Simulation summary

Compound	Symmetry	Method	Remark	Energy per atom referenced to the C2/c structure [meV atom⁻¹]
AsS	P63/mmc	PBEsol+D3	doubtful: it includes the strain energy of another functional's geometry	273.9
KAlTe2	P42/m	SCAN+rVV10	-	74.47